DFT results

| Formula | Space group | Method | Optical dielectric constant | Ionic permittivity | Refraction index | Birefringence | Reflectance in the transparent region below the gap | αel [Å³ per formula unit] | observed |
|---|---|---|---|---|---|---|---|---|---|
| CdS (cadmium sulfide) | P6_3mc | r²SCAN and r²SCAN+rVV10 | 5.44 | 3.37 | 2.33 | 0.005 | 0.160 | 7.13 | CdS (greenockite, P63mc): refractive index 2.506 (at 589 nm); CdS (hexagonal, P63mc): size of the birefringence 0.023 (at 589 nm); CdS (wurtzite, P63mc): electronic permittivity 5.31 |